Computed values

(101)-oriented SiO2 in the alpha-cristobalite phase with 4.9 surface F atoms per nm², etch step (*O)3SiF + COF2(g) → (*O)2SiF2 + *OCOF (COF2 breaking the Si-O back bond), cell area 1.63 nm²; HSE06-D3(BJ)//r2SCAN+rVV10 with a ωB97M-V cluster correction (remark: r2SCAN+rVV10 missed its lab check on barriers); Ea (from the adsorbed state): 2.09 eV; relative TS energy (separated reactants = 0): 1.85 eV; ΔE‡_rev: 1.55 eV; overall activation barrier ΔE‡ (largest uphill difference between any state and a subsequent one): 2.09 eV